Within PET-OMAD-S (machine-learned potential), Y4Al3N7 in R3m is found to have an elastic modulus C44 of 110.3 GPa, a Poisson's ratio from the Hill-averaged bulk and shear moduli of 0.275, a polycrystalline longitudinal elastic wave velocity v_l of 7.613 km/s, a v_t (polycrystal) of 4.240 km/s and a θ_D^el of 619.4 K.
Within GGA-PBEsol, Zn2PbSe4 in #121 (remark: doubtful: differences from other cells or methods may come from unequal k-meshes, smearings or other settings) is found to have an elastic modulus C44 of 22.28 GPa.
Hf4FeCu3 in #123 was studied in SevenNet-0 (machine-learned potential), where its elastic modulus C44 equals 32.73 GPa, its Poisson's ratio from the Hill-averaged bulk and shear moduli equals 0.407, its polycrystalline longitudinal elastic wave velocity v_l equals 3.643 km/s, its v_t (polycrystal) equals 1.442 km/s and its θ_D^el equals 191.0 K.
LaRhTl4Si2 in P4/mmm was studied in r²SCAN, where its elastic modulus C44 equals 19.95 GPa and its Poisson's ratio from the Hill-averaged bulk and shear moduli equals 0.402.
Hf4Fe2IrRh in #123 was studied in PET-OMat-S (machine-learned potential), where its elastic modulus C44 equals 60.15 GPa, its Poisson's ratio from the Hill-averaged bulk and shear moduli equals 0.351, its polycrystalline longitudinal elastic wave velocity v_l equals 4.215 km/s, its v_t (polycrystal) equals 2.021 km/s and its θ_D^el equals 264.7 K.
In6N4PAs in P3m1 was studied in PET-OMAD-S (machine-learned potential), where its elastic modulus C44 equals 26.69 GPa, its Poisson's ratio from the Hill-averaged bulk and shear moduli equals 0.348, its estimated Vickers hardness (empirical correlation) equals 4.686 GPa, its polycrystalline longitudinal elastic wave velocity v_l equals 4.611 km/s, its v_t (polycrystal) equals 2.226 km/s and its θ_D^el equals 280.2 K.
Within PET-OMat-S (machine-learned potential), MnAl4 in I4/m is found to have an elastic modulus C44 of 54.78 GPa, a Poisson's ratio from the Hill-averaged bulk and shear moduli of 0.255, a polycrystalline longitudinal elastic wave velocity v_l of 6.589 km/s, a v_t (polycrystal) of 3.780 km/s and a θ_D^el of 513.0 K.
Fe6Co2PdNi in P4mm was studied in EAM (force field) (remark: doubtful: it relaxed to a cell whose proportions differ from the given one's by over 8%), where its elastic modulus C44 equals 113.3 GPa, its Poisson's ratio from the Hill-averaged bulk and shear moduli equals 0.340, its polycrystalline longitudinal elastic wave velocity v_l equals 5.374 km/s, its v_t (polycrystal) equals 2.648 km/s and its θ_D^el equals 388.5 K.